The (110) surface of Sc₄Rh₅In (No. 123) (9.1 Å thin film) was studied in vdW-DF2, where its vacuum work function equals 4.4 eV.

Within HISS, the (100) surface of CoIn₂ (No. 70) (7.7 Å thin film) (remark: doubtful: the cells may differ in a second way, such as a distortion that only some of them made, so their differences needn't come from the stated change) is found to have a vacuum work function of 4.0 eV.